Computed values

PET-OMAD-S (machine-learned potential) predicts that VAu3 (P4/nmm) has a volume of 16.0 Å³/atom.

MACE-MPA-0+D3(BJ) (machine-learned potential) gives In2SnO5 (No. 63) a volume of 14.4 Å³/atom.